We ran r2SCAN shifted to the HSE06 gap on VGaCa2O6 (P21/c, no. 14) and found that its direct-transition absorption onset at α = 1 × 10⁴ cm⁻¹ is 3.43 eV, its computed absorption onset relative to the band gap is 0.14 eV, its direct-transition absorption onset at α = 10 × 10⁴ cm⁻¹ is 3.57 eV, its direct absorption coefficient at 589 nm is 0.00 per μm and its η_max of an ideal 0.5 μm thick solar cell (direct transitions only) is 1.5 %. When V9Ir (C2/m) is calculated with r²SCAN, the mean atomic volume is 13.2 Å3/atom.